First-principles data

Task: estimate the TM result for Sn substituting for Ga in V4NiGaC2 [P-6m2] (1 in 4) (remark: doubtful: it includes the strain energy of another functional's geometry).
Answer: substitution energy 0.61 eV

Q: What does GGA-PBEsol give for a silicon-on-aluminum substitution (4-fold site) in hafnium zirconium aluminum carbide (Hf₂Zr₂Al₂C₅) [Cm] (1 in 6)?
A: The substitution energy is -0.15 eV.

Q: What does rVV10 give for a niobium-on-tantalum substitution in TaCl₄ (tantalum tetrachloride) [C2/m] (1 in 12)?
A: The substitution energy is -0.02 eV.

Q: What does r2SCAN+rVV10 give for Li substituting for In in InNbO4 [P2/c] (1 in 8)?
A: The substitution energy is 4.39 eV.